First-principles data

- Pb₃V₂O₈ (#166): a fit to the RPA's screening (on r2SCAN's bands) range-separation parameter of the model dielectric function 1.33 Å⁻¹
- Na5Hf2F13 (C2/m): a fit to the RPA's screening (on r2SCAN's bands) range-separation parameter of the model dielectric function 1.42 Å⁻¹
- monazite-type LaAsO₄ (#14): a fit to the RPA's screening (on r2SCAN's bands) range-separation parameter of the model dielectric function 1.41 Å⁻¹
- Mg₂ZnO₃ (#164): a fit to the RPA's screening (on r2SCAN's bands) range-separation parameter of the model dielectric function 1.48 Å⁻¹